formula & space group & case & functional & result \\
\hline
LaFCl$_{2}$ & P6$_{3}$/mmc & +1.6% isotropic strain within the (0001) plane & r²SCAN & calculated VBM–CBM gap 5.16 eV \\
sodium chromate & R$\bar{3}$ & +0.5% isotropic strain within the (0001) plane & GGA-PBEsol & energy relative to the unstrained structure 0.148 meV atom⁻¹; ⟨σ$_{∥}$⟩ (tension positive) 0.314 GPa \\